Simulation summary

Q: What does GGA-PBEsol give for LaAuO3 (Ama2)?
A: The ΔHf is -2.00 eV atom⁻¹.

Q: What does SevenNet-l3i5 (machine-learned potential) give for PbReF6 (R-3)?
A: The mean atomic volume is 19.0 A^3/atom.

Q: What does HSE give for Hf2TiVO8 (Imm2)?
A: The calculated band-gap energy is 2.31 eV.

Task: estimate the RPA@r2SCAN result for CaScSeS (R3m).
Answer: ΔHf -2.09 eV atom⁻¹

Q: What does HSE give for Zr4Ag3Pd5Sn4 (P-43m)?
A: The density of states within about 0.4 eV of the Fermi energy is 0.262 states/eV per atom.

Q: What does r²SCAN give for CsKZn2Bi2 (P-3m1)?
A: The mean atomic volume is 36.3 A^3/atom.

Q: What does GGA-PBEsol give for Sr2Ca2Sb2Te (I4/mmm) (remark: without LO-TO splitting)?
A: The maximum zone-center phonon frequency (no LO-TO splitting) is 350 cm^-1.

Q: What does r²SCAN give for Gd3SbO3 (C2/m) (under 20 GPa pressure) (remark: not the ground state)?
A: The magnetic moment is 3.00 Bohr magnetons per atom.